We ran PBE on a vanadium atom occupying a tin lattice site in cubic barium stannate (Pm-3m) (25% V) and found that its total spin moment per cell is 1 μB and its largest on-site spin moment is 1.102 μB.

When a germanium atom occupying a phosphorus lattice site in wurtzite indium phosphide (25% Ge) is calculated with PBEsol (remark: doubtful), the total spin moment per cell is 0.050 μB and the largest on-site spin moment is 0.010 μB.

We ran PBE+U on a neutral Mg-on-Cr antisite in MgCrO4 (Cmcm) (36-atom cell) and found that its total spin moment per cell is 2 μB and its largest on-site spin moment is 0.401 μB.

We ran PBE on neutral antisite tungsten on the selenium sublattice in WMoS3Se (R3m) (24-atom cell) and found that its total spin moment per cell is 1.999 μB and its largest on-site spin moment is 1.754 μB.